DFT results

PET-OMat-S (machine-learned potential) predicts that ZnIn2 (Fm-3m) has a longitudinal sound speed in the polycrystalline material of 2.600 km s⁻¹, a polycrystalline transverse sound velocity of 0.961 km s⁻¹ and a θ_D from the mean sound velocity of 111.5 K.
Experimentally, CaB6 (Pm-3m) has a Debye temperature of 1085 K. PBEsol gives CaB6 (Pm-3m) a longitudinal sound speed in the polycrystalline material of 10.36 km s⁻¹, a polycrystalline transverse sound velocity of 5.843 km s⁻¹ and a θ_D from the mean sound velocity of 896.9 K.
PET-OMAD-S (machine-learned potential) predicts that CsCl-type TlMg has a longitudinal sound speed in the polycrystalline material of 2.543 km s⁻¹, a polycrystalline transverse sound velocity of 1.138 km s⁻¹ and a θ_D from the mean sound velocity of 133.4 K.
In experiments on CsI (Pm-3m), the longitudinal speed of sound is 2.225 km/s (CsCl type, 286 K, Hill average of single-crystal elastic constants, ultrasonic pulse), the transverse speed of sound is 1.276 km/s (CsCl type, 286 K, Hill average of single-crystal elastic constants, ultrasonic pulse) and the Debye temperature is 115 K (from elastic constants). PET-OMAD-S (machine-learned potential) gives B2 cesium iodide a longitudinal sound speed in the polycrystalline material of 2.203 km s⁻¹, a polycrystalline transverse sound velocity of 1.311 km s⁻¹ and a θ_D from the mean sound velocity of 120.9 K.
In experiments on unstrained BAs (zincblende, F-43m), the Debye temperature is 800 K. PBEsol gives zinc-blende boron arsenide (-1.2% biaxial strain in the (110) plane) a longitudinal sound speed in the polycrystalline material of 7.859 km s⁻¹, a polycrystalline transverse sound velocity of 4.976 km s⁻¹ and a θ_D from the mean sound velocity of 686.4 K.
PET-OMAD-S (machine-learned potential) gives BiLiMg (F-43m) a longitudinal sound speed in the polycrystalline material of 3.241 km s⁻¹, a polycrystalline transverse sound velocity of 1.713 km s⁻¹ and a θ_D from the mean sound velocity of 201.6 K.
PET-OMAD-S (machine-learned potential) gives Al2IrLi (Fm-3m) a longitudinal sound speed in the polycrystalline material of 5.106 km s⁻¹, a polycrystalline transverse sound velocity of 2.651 km s⁻¹ and a θ_D from the mean sound velocity of 371.7 K.
PBEsol predicts that cubic perovskite potassium magnesium hydride (-2.25% uniaxial strain along [111]) has a longitudinal sound speed in the polycrystalline material of 6.954 km s⁻¹, a polycrystalline transverse sound velocity of 4.439 km s⁻¹ and a θ_D from the mean sound velocity of 629.4 K.
PET-OMAD-S (machine-learned potential) predicts that Al4Sb3As (P-43m) has a longitudinal sound speed in the polycrystalline material of 4.790 km s⁻¹, a polycrystalline transverse sound velocity of 2.711 km s⁻¹ and a θ_D from the mean sound velocity of 297.5 K.
PBEsol gives strontium nitride hydride (R-3m) (-1.2% uniaxial strain along [11-20]) a longitudinal sound speed in the polycrystalline material of 4.603 km s⁻¹, a polycrystalline transverse sound velocity of 2.766 km s⁻¹ and a θ_D from the mean sound velocity of 341.1 K.
PBEsol predicts that TiNbC2 (P4/mmm) has a longitudinal sound speed in the polycrystalline material of 9.409 km s⁻¹, a polycrystalline transverse sound velocity of 5.686 km s⁻¹ and a θ_D from the mean sound velocity of 854.9 K.
PBEsol gives Al2PSb (P-4m2) (-0.75% uniaxial strain along [001]) a longitudinal sound speed in the polycrystalline material of 5.742 km s⁻¹, a polycrystalline transverse sound velocity of 3.197 km s⁻¹ and a θ_D from the mean sound velocity of 365.5 K.
PET-OMAD-S (machine-learned potential) predicts that Au3Cd (Pm-3m) has a longitudinal sound speed in the polycrystalline material of 3.056 km s⁻¹, a polycrystalline transverse sound velocity of 1.060 km s⁻¹ and a θ_D from the mean sound velocity of 138.2 K.
PBEsol gives antifluorite lithium sulfide (Fm-3m) (+4.5% shear strain between [110] and [001]) a longitudinal sound speed in the polycrystalline material of 7.159 km s⁻¹, a polycrystalline transverse sound velocity of 4.450 km s⁻¹ and a θ_D from the mean sound velocity of 591.3 K.
As measured, unstrained CdSe (P63mc) has a longitudinal speed of sound of 3.86 km/s (300 K), a transverse speed of sound of 1.54 km/s (300 K) and a Debye temperature of 181 K. PBEsol gives zinc-blende cadmium selenide (F-43m) (-0.8% biaxial strain in the (001) plane) a longitudinal sound speed in the polycrystalline material of 3.606 km s⁻¹, a polycrystalline transverse sound velocity of 1.639 km s⁻¹ and a θ_D from the mean sound velocity of 180.9 K.
EAM (force field) predicts that NiWMoAl (F-43m) has a longitudinal sound speed in the polycrystalline material of 4.529 km s⁻¹, a polycrystalline transverse sound velocity of 2.092 km s⁻¹ and a θ_D from the mean sound velocity of 281.7 K.
PBEsol gives CdMg3Te4 (P-43m) a longitudinal sound speed in the polycrystalline material of 3.531 km s⁻¹, a polycrystalline transverse sound velocity of 1.674 km s⁻¹ and a θ_D from the mean sound velocity of 173.8 K.
PET-OMAD-S (machine-learned potential) gives SnCuLi2 (F-43m) a longitudinal sound speed in the polycrystalline material of 4.191 km s⁻¹, a polycrystalline transverse sound velocity of 2.346 km s⁻¹ and a θ_D from the mean sound velocity of 315.5 K.
LDA predicts that LiMg2Ag3 (P-3m1) has a longitudinal sound speed in the polycrystalline material of 4.086 km s⁻¹, a polycrystalline transverse sound velocity of 1.986 km s⁻¹ and a θ_D from the mean sound velocity of 262.6 K.
PBEsol predicts that Ti3LuN4 (Pm-3m) has a longitudinal sound speed in the polycrystalline material of 8.153 km s⁻¹, a polycrystalline transverse sound velocity of 4.918 km s⁻¹ and a θ_D from the mean sound velocity of 746.3 K.
PET-OMat-S+D3(BJ) (machine-learned potential) predicts that PbMg3Se4 (P-43m) has a longitudinal sound speed in the polycrystalline material of 3.257 km s⁻¹, a polycrystalline transverse sound velocity of 0.769 km s⁻¹ and a θ_D from the mean sound velocity of 85.15 K.
PBEsol predicts that RbCs2I3 (P-3m1) has a longitudinal sound speed in the polycrystalline material of 2.257 km s⁻¹, a polycrystalline transverse sound velocity of 1.294 km s⁻¹ and a θ_D from the mean sound velocity of 120.7 K.
PBEsol predicts that Cs3KI4 (Pm-3m) has a longitudinal sound speed in the polycrystalline material of 2.132 km s⁻¹, a polycrystalline transverse sound velocity of 1.132 km s⁻¹ and a θ_D from the mean sound velocity of 99.99 K.
In experiments on Si (Fd-3m), the longitudinal speed of sound is 8.43 km/s (approximate, anisotropic), the transverse speed of sound is 5.84 km/s (approximate, anisotropic) and the Debye temperature is 645 K (cubic, single crystal). PBEsol predicts that silicon has a longitudinal sound speed in the polycrystalline material of 8.695 km s⁻¹, a polycrystalline transverse sound velocity of 5.145 km s⁻¹ and a θ_D from the mean sound velocity of 624.7 K.
PET-MAD-S 1.6 (machine-learned potential) predicts that SnCuSc (F-43m) has a longitudinal sound speed in the polycrystalline material of 4.948 km s⁻¹, a polycrystalline transverse sound velocity of 2.880 km s⁻¹ and a θ_D from the mean sound velocity of 351.4 K.
PBEsol predicts that rock-salt lanthanum phosphide has a longitudinal sound speed in the polycrystalline material of 5.148 km s⁻¹, a polycrystalline transverse sound velocity of 2.968 km s⁻¹ and a θ_D from the mean sound velocity of 328.3 K.
PET-OMAD-S (machine-learned potential) gives Pb3Na (Pm-3m) a longitudinal sound speed in the polycrystalline material of 2.345 km s⁻¹, a polycrystalline transverse sound velocity of 1.196 km s⁻¹ and a θ_D from the mean sound velocity of 130.5 K.
When unstrained AlN (P63mc) is measured, the longitudinal speed of sound is 10400 m/s (single crystal, thickness extensional mode), the transverse speed of sound is 6.27 km/s (typical polycrystalline ceramic, density 3.23 g/cm3) and the Debye temperature is 1150 K (298 K). PBEsol gives aluminum nitride (-2.25% uniaxial strain along [11-20]) a longitudinal sound speed in the polycrystalline material of 10.63 km s⁻¹, a polycrystalline transverse sound velocity of 6.038 km s⁻¹ and a θ_D from the mean sound velocity of 916.8 K.
In the lab, Nb (Im-3m) shows a longitudinal speed of sound of 5068 m/s (293 K), a transverse speed of sound of 2092 m/s (293 K) and a Debye temperature of 277 K (low-temperature limit). PBEsol gives niobium a longitudinal sound speed in the polycrystalline material of 5.056 km s⁻¹, a polycrystalline transverse sound velocity of 1.891 km s⁻¹ and a θ_D from the mean sound velocity of 246.2 K.
PBEsol predicts that Sc4SN3 (Pm-3m) has a longitudinal sound speed in the polycrystalline material of 9.148 km s⁻¹, a polycrystalline transverse sound velocity of 5.580 km s⁻¹ and a θ_D from the mean sound velocity of 786.9 K.
PBEsol gives ZnMg3Se4 (Cm) a longitudinal sound speed in the polycrystalline material of 4.432 km s⁻¹, a polycrystalline transverse sound velocity of 2.107 km s⁻¹ and a θ_D from the mean sound velocity of 240.7 K.
When KCl (Fm-3m) is measured, the longitudinal speed of sound is 3.947 km/s (rock salt, single crystal, 298 K, Hill average of single-crystal elastic constants, ultrasonic pulse), the transverse speed of sound is 2.19 km/s (isotropic average) and the Debye temperature is 230 K (low-temperature value). PET-OMAD-S (machine-learned potential) gives potassium chloride a longitudinal sound speed in the polycrystalline material of 3.899 km s⁻¹, a polycrystalline transverse sound velocity of 2.194 km s⁻¹ and a θ_D from the mean sound velocity of 232.9 K.